Formula & Symmetry & System & Method & Remark & Result \\
\hline
orthorhombic PbZrO$_3$ & - & Zr-site Co & r2SCAN with HSE06 band edges & a further charge may be stable; this method missed its lab check & maximum stable charge state, q$_{max}$ 7 e; minimum stable charge state -5 e \\
CoI(a) → Co(a) + I(a) dissociation step on the Co(0001) facet & - & - & rev-vdW-DF2 & - & Co-I bond length in the transition state (breaking bond) 3.12 Å; absolute value of the transition-state imaginary frequency, frozen slab 43 cm-1; Q$_{ads}$^TS (Bader, net) -0.16 e; ZPE correction to E$_a$,fwd 0.00 eV \\
(0001)-oriented β-Si$_3$N$_4$ capped with F and NH at respective areal densities of 6.0 and 6.0 per nm² & - & etch step (*N)2SiF2 + CF4(g) → (*N)SiF3 + *N(CF3) (CF4 breaking the Si-N back bond; once the site has reacted with 1 HF; the site also has a dative bond to *NH2), 1.50 nm² supercell & r2SCAN+rVV10 & - & change in surface-normal dipole per cell at the TS vs. the pre-reaction surface (outward positive) 0.48 e Å; Δμ$_z$ per cell (surface with adsorbed products − initial surface, z pointing out of the surface) -0.16 e Å \\
Fd-3m diamond containing 1.4×10²¹ cm⁻³ of substitutional Ga (0.781% of all C sites) & - & periodically doped with neutral impurities, r2SCAN cell parameters from before doping, excluding SOC & HSE06 on r2SCAN geometries & not checked against measurements; its carriers are neither clearly free nor bound; the valence band edge is ill-defined & calculated center of gravity of the minority-spin in-gap impurity band relative to the valence-band maximum 0.58 eV; calculated minority-spin in-gap impurity band minimum (energy above the VBM) 0.42 eV; calculated energy above E$_v$ of the top of the minority-spin impurity band in the band gap 0.82 eV; band filling of the minority-spin impurity states in the gap 56 %; in-gap IB weight on Ga (minority spin, ↓) 22 %; contribution from the neighbours of Ga to the impurity band in the band gap (minority spin) 30 % \\
a Si dangling bond (backed by two Si and one O) near the interface of SiO2 on Si(001) (model 3) & - & 0.7 Å into the Si from interface 2, total charge -1, reaction: Si-H + H in a bond of the channel → bare Si + H2 & HSE06 & one path at one site in one model; the bonds that change differ from those named; this method missed its lab check & energy of the initial state relative to the neutral dangling bond alone, H2 in the gas and an electron at the conduction edge of Si -0.01 eV \\
ZrO$_2$ in the antipolar orthorhombic phase, space group Pbca (No. 61) & - & epitaxially strained to the (101) plane of the polar phase at 0% biaxial strain, in its own lowest-energy orientation & PBEsol & not checked against measurements & energy referenced to the polar Pca21 film -10.1 meV per formula unit \\
surface reaction CH$_2$NH_ads → CH$_2$N_ads + H_ads on Ti$_5$Si$_3$(0001), Si/Ti termination & - & - & harmonic transition-state theory on rev-vdW-DF2 & this method missed its lab check on barriers; the program warned about an electronic state & 200 °C forward rate constant, log10(k/s⁻¹) 8.9; 300 °C forward rate constant, log10(k/s⁻¹) 9.8; 400 °C forward rate constant, log10(k/s⁻¹) 10.4; log10 of the reverse rate constant in s⁻¹ at 300 °C, per site at unit coverages -5.3; log₁₀ of the surface reaction probability per collision from the gas phase at 300 °C 0.0 \\
MgO & Fm-3m & Mg-site Co, spin-polarized, total moment 2 μB at charge state +1 and 3 μB at charge state 0, not the lowest-energy structure but a metastable one at charge state +1 & r2SCAN & a lower electronic state was found & mass-weighted lattice relaxation ΔQ between the +1 and 0 charge states 1.43 amu^½ Å; largest atomic displacement between the +1 and 0 charge states 0.15 Å \\
clean Pd(111) & - & Si atom (bonded to 2 N and 2 C) of intact adsorbed SiMe2(NMe2)2, coverage 0.95 × 10¹⁴ cm⁻² & r2SCAN ΔSCF on r2SCAN+rVV10 geometries & its lab check passed, but had no case like this & BE(Si 2p3/2) relative to the Fermi edge with single-line experimental calibration 101.50 eV \\
ordered AlSb$_{0.5}$As$_{0.5}$ & P-4m2 & Al-site Ca, atomically ordered alloy & DD-RSH-CAM & not converged with the cell's size; a lower state may be missing; this method missed its lab check on levels & zero-phonon line for electron capture in charge state 0 0.97 eV; Franck–Condon shift for electron capture at charge 0 0.24 eV; mean phonon energy of the q → q − 1 electron-capture transition with q = 0 30 meV; classical barrier height E$_b$ for radiationless electron capture at defect charge 0 0.56 eV; emission peak energy for radiative electron capture in charge state 0 0.73 eV; spectral width of the emission at T = 300 K (e⁻ capture, initial q = 0) 0.28 eV \\
2H-AlN & - & H-B pair (H$_\text{i}$–B$_\text{Al}$), spin-polarized, total moment 1 μB at charge state 0 and 0 μB at charge state -1, not the lowest-energy structure but a metastable one at charge state -1 & r2SCAN & one charge is never the lowest (negative U) & mass-weighted lattice relaxation ΔQ between the 0 and -1 charge states 1.53 amu^½ Å; largest atomic displacement between the 0 and -1 charge states 0.16 Å \\
F-terminated α-Al$_2$O$_3$(0001) (10.2 F/nm²) & - & reaction Al(SCH3)2* + F* → Al vacancy + AlF(SCH3)2(g) at a top Al atom (originally bonded to 3 F and 3 O), with surface reconstruction, 1.37 nm² surface cell & r2SCAN+rVV10 & not checked against measurements; the surface has many rebuilt forms, and lower ones may exist & energy change on desorption of the etch product 5.69 eV \\